Relaxed structures from a DFT study of N(CH3)2 adsorbed on Mo(321) precovered with 13.2 O per nm²

They can include metastable forms and reference structures, such as a clean host or a free molecule. Learned potentials proposed many of the starting structures, and made any amorphous part.

A slab (C2H6Mo99NO22), relaxed in rev-vdW-DF2 with the first 45 atoms held:
130
Lattice="13.6343 0 0 -5.9991 12.2436 0 0 0 25" pbc="T T F"
Mo 0 0 6
Mo 2.363 1.36 6
Mo 4.727 2.721 6
Mo 7.09 4.081 6
Mo 9.453 5.442 6
Mo -1.818 6.802 6
Mo 0.545 8.162 6
Mo 2.909 9.523 6
Mo 5.272 10.883 6
Mo 9.271 0.291 6.841
Mo 11.635 1.652 6.841
Mo 0.364 3.012 6.841
Mo 2.727 4.373 6.841
Mo 5.09 5.733 6.841
Mo 7.453 7.093 6.841
Mo -3.818 8.454 6.841
Mo -1.454 9.814 6.841
Mo 0.909 11.175 6.841
Mo 4.908 0.583 7.683
Mo 7.272 1.943 7.683
Mo 9.635 3.304 7.683
Mo -1.636 4.664 7.683
Mo 0.727 6.025 7.683
Mo 3.09 7.385 7.683
Mo 5.454 8.745 7.683
Mo 7.817 10.106 7.683
Mo -3.454 11.466 7.683
Mo 0.545 0.875 8.525
Mo 2.909 2.235 8.525
Mo 5.272 3.595 8.525
Mo 7.635 4.956 8.525
Mo 9.998 6.316 8.525
Mo -1.272 7.677 8.525
Mo 1.091 9.037 8.525
Mo 3.454 10.397 8.525
Mo 5.817 11.758 8.525
Mo 9.817 1.166 9.366
Mo 12.18 2.526 9.366
Mo 0.909 3.887 9.366
Mo 3.272 5.247 9.366
Mo 5.636 6.608 9.366
Mo 7.999 7.968 9.366
Mo -3.272 9.328 9.366
Mo -0.909 10.689 9.366
Mo 1.454 12.049 9.366
Mo 3.085 0.099 10.194
Mo 5.428 1.448 10.197
Mo 7.803 2.81 10.19
Mo 10.167 4.17 10.182
Mo -1.094 5.537 10.19
Mo 1.266 6.897 10.195
Mo 3.627 8.259 10.181
Mo 5.987 9.626 10.177
Mo -5.267 10.991 10.22
Mo 12.36 0.399 11.057
Mo 1.084 1.767 11.056
Mo 3.449 3.118 11.06
Mo 5.82 4.472 11.052
Mo 8.188 5.822 11.065
Mo -3.085 7.192 11.055
Mo -0.733 8.563 11.077
Mo 1.629 9.911 11.067
Mo 4.005 11.277 11.056
Mo 7.958 0.661 11.911
Mo 10.323 2.018 11.926
Mo -0.946 3.398 11.897
Mo 3.806 6.125 11.902
Mo 6.157 7.48 11.894
Mo 8.49 8.818 11.883
Mo -0.413 11.569 11.921
Mo 1.422 4.776 11.97
Mo -2.767 10.164 11.951
Mo 5.989 2.362 12.726
Mo 8.382 3.659 12.732
Mo 10.748 5.034 12.722
Mo -0.506 6.452 12.738
Mo 1.852 7.808 12.741
Mo 4.23 9.2 12.716
Mo 6.595 10.528 12.743
Mo -4.647 11.901 12.713
Mo 3.575 1.014 12.768
Mo 12.808 1.285 13.625
Mo 1.502 2.733 13.585
Mo 3.876 4.003 13.626
Mo 6.23 5.32 13.599
Mo 8.609 6.675 13.575
Mo -2.775 7.972 13.649
Mo 2.05 10.778 13.623
Mo 4.379 12.173 13.628
Mo -0.342 9.408 13.666
O 7.071 3.264 14.242
O 9.396 4.735 14.204
O -1.869 6.06 14.211
O 0.507 7.476 14.245
O 2.97 8.738 14.239
O 5.317 10.076 14.245
O 7.644 11.584 14.225
O 4.72 1.893 14.268
Mo 5.8 0.08 14.393
Mo 4.062 6.91 14.391
Mo 8.739 9.668 14.43
Mo 8.206 1.461 14.545
Mo -0.787 4.157 14.511
Mo 6.471 8.218 14.484
Mo 10.547 2.795 14.592
Mo -2.435 10.805 14.631
Mo 1.602 5.584 14.716
O 11.382 1.048 15.047
O 0.126 2.438 15.022
O 4.856 5.17 15.02
O 7.237 6.468 15.019
O 0.646 10.601 15.042
O 2.46 3.8 15.052
O -1.75 8.995 15.078
O 2.966 11.93 15.052
O 2.779 6.564 15.795
O 7.453 9.129 15.802
O -1.571 11.987 15.78
O 9.098 2.357 15.89
O 11.509 3.799 15.868
O 0.244 5.173 15.879
H 1.599 0.254 15.972
N -3.836 10.444 16.131
C -4.354 11.696 16.722
H -3.35 8.47 16.772
H -5.37 11.526 17.114
C -3.623 9.444 17.194
H -3.683 12.015 17.534
H -4.549 9.334 17.778
H -2.806 9.786 17.851
